| compound | symmetry | case | method | surface energy σ [J m-2] |
|---|---|---|---|---|
| Sr2FeO4 | I4/mmm | (110) surface | DFT-r2SCAN | 0.8 |